Computed values

| Crystal | Symmetry | System | Functional | Result |
|---|---|---|---|---|
| HfSnS2Te2 | Imma, orthorhombic | biaxial ε∥ = +1.2%, (001) plane | rev-vdW-DF2 | mean density of states in a window of roughly ±0.4 eV centred on EF 0.368 states/eV per atom; E(ε) − E(0) 1.246 meV/atom; avg. in-plane stress (+ = tension) 0.578 GPa |
| PtSSe | P3m1, trigonal | biaxial ε∥ = +3%, (0001) plane | vdW-DF | mean density of states in a window of roughly ±0.4 eV centred on EF 0.211 states/eV per atom |
| Ba5SrLa2Cd8 | I4/mmm | - | WC | mean density of states in a window of roughly ±0.4 eV centred on EF 0.823 states/eV per atom |
| FeNi9Li2 | P4/mmm, tetragonal | in the FeNi9Cu2 lattice | PBEsol | mean density of states in a window of roughly ±0.4 eV centred on EF 1.092 states/eV per atom; spin polarization ratio near the Fermi energy -44.43 %; largest atomic spin magnetic moment 2.689 μB |
| MnRu2Li | R-3m, rhombohedral | at 12 GPa | PBEsol | mean density of states in a window of roughly ±0.4 eV centred on EF 0.971 states/eV per atom; largest atomic spin magnetic moment 1.179 μB |
| NbMoSe5 | P21/m, monoclinic | in the NbCrSe5 lattice | rev-vdW-DF2 | mean density of states in a window of roughly ±0.4 eV centred on EF 0.288 states/eV per atom |
| TaVZr2Se8 | P-1 | - | r2SCAN+rVV10 | mean density of states in a window of roughly ±0.4 eV centred on EF 0.278 states/eV per atom; spin polarization ratio near the Fermi energy 62.84 %; largest atomic spin magnetic moment 1.849 μB |
| Ca2Ag2CuNi7 | Pm | - | r2SCAN | mean density of states in a window of roughly ±0.4 eV centred on EF 0.971 states/eV per atom |